Calculated properties

With RPBE//r2SCAN+rVV10, we obtain for the reaction 1/2 F2(g) → F(surface) on initially bare HfN(100), after adsorbing 14.7 F per nm² (0.81 nm² cell) (remark: not checked against measurements; a rebuilt layer, which a real surface needn't reach; r2SCAN+rVV10's magnetism here may be an artefact) a ΔEr averaged over coverage from 0 to this value of -4.39 eV and a mean differential reaction energy over the coverage step from 9.8 per nm² to this coverage of -3.80 eV. Calculations on a Ga atom (bonded to 3 C, and to N of the surface) of intact adsorbed GaMe3 on dimerized Si(100) (2×1) fully covered by NH2/H pairs, one per dimer, with the NH2 groups in line along one side of the row (θ = 0.85 nm⁻²) with r2SCAN on r2SCAN+rVV10 geometries yield a Bader charge on Ga in the ground state of 1.31 e, a q_Bader(Ga) with the core hole (hole charge included) of 1.58 e and an extra electrons in the adsorbate's Bader volumes with the core hole relative to the ground state (overestimate of charge transfer) of 0.16. Calculations on the ligand transfer F* + WCl6 → Cl* + WFCl5, which hands Cl to a top Si atom (originally bonded to 3 O and 1 F) on low-cristobalite SiO2(101) with 4.9 F per nm² (lateral cell area of 1.63 nm²) with rev-vdW-DF2//r2SCAN+rVV10 (remark: r2SCAN+rVV10 missed its lab check on barriers) yield an intrinsic activation energy (relative to the adsorbed reactant) of 1.86 eV, an energy of the transition state relative to the isolated reactants of 1.51 eV, a reverse activation energy from the adsorbed products of 1.58 eV and an overall barrier including desorption (largest rise from any state to a later one) of 1.86 eV. Calculations on H transfer from AlH2(acac)* to the Pt(111) surface, forming AlH(acac)* (acac: acetylacetonate) with RPBE//rev-vdW-DF2 (remark: this method puts whole depositions too far uphill; a pose with a barely broken bond is lower) yield a surface reaction energy ΔE, each adsorbate in its own cell of -2.45 eV. With r2SCAN, we obtain for Si-site P (P_Si) in hafnon (HfO4Si) (charge state -1) (remark: such values missed their lab check) an initial-state ΔEB(O 1s) w.r.t. perfect crystal (avg. of 2 atoms at r = 3.5 Å from defect center, lower-valued of 2 site types at this r) of -0.36 eV, an initial-state ΔEB(O 1s) w.r.t. perfect crystal (one atom at r = 3.5 Å from defect center, higher-valued of 2 site types at this r) of -0.15 eV, an initial-state shift in O 1s core-electron binding energy (ΔCEBE) from its perfect-crystal value, for a single atom 4.5 Å from the defect center of -0.74 eV, an initial-state shift in O 1s core-electron binding energy (ΔCEBE) from its perfect-crystal value, for a single atom 4.6 Å from the defect center of -0.52 eV and an initial-state shift in O 1s core-electron binding energy (ΔCEBE) from its perfect-crystal value, for a single atom 6.0 Å from the defect center of -0.57 eV. With RPBE on rescaled r2SCAN geometries, we obtain for (10-10) cleavage of MoP (No. 187) (WC-type structure, cut between atomic planes 1.87 Å apart, with P outermost on one side and Mo on the other, reconstructed in a cell of 6.36 × 6.47 Å) (remark: not checked against measurements; may be of another magnetic state) a relaxed work of separation W_sep for the lowest-energy structure found with r2SCAN (both surfaces combined) of 3.32 J m-2. Calculations on the reaction Ti(CH3CH(CH3)O)4* → Ti(CH3CH(CH3)O)3* + CH3CH(CH3)O* on Si-terminated C54-TiSi2(111) precovered with 2.8 CH3CH(CH3)O per nm² (simulation cell of 1.82 nm² in the surface plane) with optB88-vdW//rev-vdW-DF2 (remark: the same calculation in rev-vdW-DF2 missed its lab check on clean surfaces' barriers; the surface itself rearranges; the search may have missed a lower arrangement of the layer; it binds differently on the clean surface) yield a transition-state energy relative to that on the clean surface, both referenced to the gas phase of 0.68 eV. Calculations on the gas-phase proton-transfer reaction WCl5I + HI → WCl4I2 + HCl with PBE0-D3(BJ)//ωB97X-D3(BJ) (remark: the same calculation in ωB97M-V missed its lab check on transition metals' reaction enthalpies) yield an enthalpy change of the reaction at 298 K of 1.6 kJ mol⁻¹. With HSE06 (partly with r2SCAN force constants) + T-matrix, we obtain for interstitial As in bixbyite In2O3 (Ia-3) (charge +3) (remark: not checked against measurements; the defect's scattering is probably a little low; a charged defect's resonance can depend on the cell's size; rough, as an atom is too loosely held to be harmonic) a lowest resonant phonon-scattering frequency, sharp or broad, from the scattering phase shifts of 0.41 THz. With HSE06 on r2SCAN geometries, we obtain for MgZnO2 (Pmc21) with H on 3.12% of the O sites (1.3×10²¹ cm⁻³) (ordered alloy, periodic array of neutral dopants, site beside 2 Mg and 2 Zn, at the undoped r2SCAN lattice, site symmetry m, no spin-orbit coupling) (remark: not checked against measurements; another form is close in energy, and other methods may prefer it) an rms electron–impurity matrix element times supercell volume at momentum transfer 0.74 Å⁻¹, 1.26 eV from the band edge of 190 eV Å³. With DD-PBE0 on HSE06 geometries, we obtain for the F-Lu pair (F_O–Lu_Hf) in m-HfO2 (charge -1, spin 1/2, on the O site with 3 Hf at a mean 2.08 Å, about C1 symmetry, nucleus: Hf with 7 O at 2.05 to 2.24 Å, 3.38 Å from the atom with the most spin) a N↑ − N↓ in the atom's Voronoi cell of 0.030 electrons. Calculations on the reaction Rh(hfac)(CO)2* → Rh(CO)2* + hfac* on Rh(211) precovered with 11.2 B per nm² (1.78 nm² cell, hfac: hexafluoroacetylacetonate) with rev-vdW-DF2 (remark: this method missed its lab check on clean surfaces' barriers; the surface itself rearranges; DFT didn't follow the whole path; it binds differently on the clean surface; the clean surface's value is doubtful) yield a transition-state energy relative to that on the clean surface, both referenced to the gas phase of 0.87 eV. With harmonic transition-state theory on rev-vdW-DF2, we obtain for the reaction H2* → 2 H* on Ru(0001) precovered with 1.3 cymene per nm² (1.59 nm² cell, cymene: p-cymene) (remark: this method missed its lab check on clean surfaces' barriers; any barrier to entering the layer is left out) a log10 of the unblocked reaction probability per gas-surface encounter at 300 °C (no blocking by the layer) of 0.0. With HSE06, we obtain for the Mo interstitial (Mo_i) in GaN (charge +1, spin 1/2, about C3v symmetry, nucleus: N with 4 Ga at 1.93 to 2.07 Å and 1 Mo at 2.36 Å, 2.36 Å from the atom with the most spin, mean of 3 alike) a p-orbital spin population in the atom's PAW sphere of -0.004 electrons. With rev-vdW-DF2, we obtain for an ordered monolayer of the amine C18H39N (R-NH2 → RNH2*, R = octadecyl) on clean Ti(0001) (surface density 4.49 molecules per nm², 1 in each cell) (remark: this kind of calculation missed its lab check; r2SCAN+rVV10's magnetism here may be an artefact; without spin, though the layer may be magnetic) a d_SAM (top uncoated-surface atom to top adsorbate atom, excl. H) of 20.3 Å. Calculations on the reaction CCTBA → CO* + C11H10Co2O5* (dissociative adsorption) on clean Co(0001) (0.84 nm² slab cell) with r2SCAN+rVV10 (remark: crowded by its periodic images) yield a zero-point correction to Ea from the adsorbed state of -0.02 eV and a ZPE correction to the transition state energy, referenced to the separated reactants of -0.13 eV.